Calculated properties

Co₃Ir in Cmc2₁ by PBE => energy of formation 0.01 eV per atom
Ga₂NP in P3̄m1, external pressure of 3 GPa by PBEsol => density of states within about 0.2 eV of the Fermi level 0.255 states/eV per atom